Simulation summary

Task: estimate the HSE result for Be,O-codoped wurtzite Al₀.₆₇Sc₀.₃₃N with 4.17% of the cation sites occupied by Be and 4.17% of the anion sites by O (zero stress, one Al₃₀Sc₁₆Be₂N₄₆O₂ special quasirandom structure (SQS)) (remark: not checked against measurements).
Answer: lattice constant a 3.264 Å and lattice constant c 4.965 Å

Task: estimate the rev-vdW-DF2 result for dissociation of adsorbed cyclo[C(C(CH₂)(CH₃))CH(O)CHC(CH₂)CHCH] into cyclo[C(C(CH₂)₂)CH(O)CHC(CH₂)CHCH]* and H* on Ru(0001) (remark: this method missed its lab check).
Answer: activation barrier from the adsorbed reactant 0.09 eV

Q: What does a collision-limit estimate on PBE0-D3(BJ) give for the gas-phase reaction Ag(hfac)(PMe3) → Ag(hfac) + PMe3 (hfac: hexafluoroacetylacetonato) (remark: not checked against measurements)?
A: The log10 of an upper bound on the high-pressure rate constant in s⁻¹ (200 °C) is -1.7, the log10 of an upper bound on the high-pressure rate constant in s⁻¹ (300 °C) is 1.8 and the log10 of an upper bound on the high-pressure rate constant in s⁻¹ (400 °C) is 4.2.

Q: What does HSE06-D3//r2SCAN+rVV10 give for atomic H adsorbed on Ge(100)-(2×1), with one H on each dimer atom (adsorbate density 0.78 nm^-2) (remark: not checked against measurements; at best metastable, as a reacted form is lower in r2SCAN+rVV10; a bond of the surface opens)?
A: The adsorption energy (negative if bound) is -1.28 eV and the adsorption energy (against half a free H2 molecule) is 0.98 eV.